Computed values

orthorhombic strontium orthogermanate [Fddd, No. 70] (+1.6% uniaxial strain along [100]) was studied in r2SCAN, where its largest O–ligand distance in the first coordination shell equals 1.774 Å and its avg. transverse strain ε$_{T}$ equals -0.422 %.
Within r2SCAN, La4IrO7 [C2/m] (-4.5% uniaxial strain along [010]) is found to have a largest O–ligand distance in the first coordination shell of 2.546 Å and an avg. transverse strain ε$_{T}$ of 1.558 %.